With transition-state theory on ωB97M-V//r2SCAN+rVV10, we obtain for the reaction Ru(EtCp)* + H2 → RuH(EtCp)* + H* (with that H on an atom that held the fragment) on amorphous SiO2 with 4.1 OH per nm², carrying the product of O-H* + Ru(EtCp)(dmpd) → O-Ru(EtCp)* + Hdmpd (1.45 nm² periodic slab, gas held at 10 Pa) (remark: not checked against measurements; one patch of a glass that a learned potential made; the precursor's own reaction is doubtful; the product can fall back, so it assumes a further step that takes 1 s; the product is barely a minimum; the reference surface isn't in its lowest form; the reference surface relaxed to a lower form; the slab has a lower form) a log10 of the net rate per site in s⁻¹ at 150 °C, ignoring competing reactions of -17.0, a log10 of the net rate per site in s⁻¹ at 250 °C, ignoring competing reactions of -15.8, a log10 of the net rate per site in s⁻¹ at 350 °C, ignoring competing reactions of -15.0 and a log10 of the net rate per site in s⁻¹ at 450 °C, ignoring competing reactions of -14.4. With transition-state theory on r2SCAN+rVV10, we obtain for the reaction HfCl4 → HfCl3* + Cl* at a full inhibitor layer of 3-hexyne (bound by hexyne → C6H9* + ½ H2; 3.4 per nm²), less one molecule per cell, on bare W(110) (1.48 nm² cell, gas at 10 Pa) (remark: not checked against measurements; from a constrained structure, not a true saddle; the top may be a constrained point on the way into the layer; with estimated vibrations) a log10 of the net rate per site in s⁻¹ at 150 °C, ignoring competing reactions of 3.8, a log10 of the net rate per site in s⁻¹ at 250 °C, ignoring competing reactions of 3.2 and a log10 of the net rate per site in s⁻¹ at 350 °C, ignoring competing reactions of 2.2. With transition-state theory on optB88-vdW//r2SCAN+rVV10, we obtain for the reaction BCl3 → BCl2* + Cl* on amorphous Al2O3 with 7.2 OH/nm² (1.11 nm² periodic slab, gas held at 10 Pa) (remark: r2SCAN+rVV10 missed its lab check on sticking probabilities; includes a surface proton's move; one patch of a glass that a learned potential made; other bonds change too; the product can fall back, so it assumes a further step that takes 1 s; the slab has a lower form) a log10 of the net rate per site in s⁻¹ at 150 °C, ignoring competing reactions of -3.4, a log10 of the net rate per site in s⁻¹ at 250 °C, ignoring competing reactions of -2.7, a log10 of the net rate per site in s⁻¹ at 350 °C, ignoring competing reactions of -2.7 and a log10 of the net rate per site in s⁻¹ at 450 °C, ignoring competing reactions of -3.9. With transition-state theory on optB88-vdW//r2SCAN+rVV10, we obtain for the reaction N-H* + RuCp2 → N-Ru(C5H5)* + CpH (RuCp2 = bis(cyclopentadienyl)ruthenium) at a full inhibitor layer of acetylacetone (enol) (bound by Hacac + NH2* → C5H7O2* + NH3; 3.4 per nm²) on NH2/NH-terminated amorphous Si3N4 (4.3 NH2/nm², 4.3 NH/nm²) (1.16 nm² periodic slab, gas held at 10 Pa) (remark: not checked against measurements; from a constrained structure, not a true saddle; its edge-sharing tetrahedra may be unusually reactive; one patch of a glass that a learned potential made; the final products' energy is unknown; the slab has a lower form; with estimated vibrations) a log10 of the net rate per site in s⁻¹ at 150 °C, ignoring competing reactions of -65.4, a log10 of the net rate per site in s⁻¹ at 250 °C, ignoring competing reactions of -53.0 and a log10 of the net rate per site in s⁻¹ at 350 °C, ignoring competing reactions of -44.6.